{"formula": "H-covered Ru(0001) (θ = 1 ML, fcc sites)", "case": "surface Ru atom (bonded to H and 12 Ru; 2.1 Å below the adsorbate-free surface's top heavy atom; one of 3 alike) beside intact adsorbed AlH3(NMe3), areal coverage of 0.99 per square nanometer", "xc": "r2SCAN ΔSCF on r2SCAN+rVV10 geometries", "remark": "its lab check passed, but had no case like this", "Ru 3d5/2 BE (vs. EF, one-point calibration to experiment) [eV]": 280.01, "Ru 3d5/2 binding energy shift relative to the substrate peak [eV]": 0.02, "initial-state contribution to the Ru 3d5/2 core-level shift relative to the substrate peak [eV]": 0.04, "final-state contribution to the Ru 3d5/2 core-level shift relative to the substrate peak [eV]": -0.02}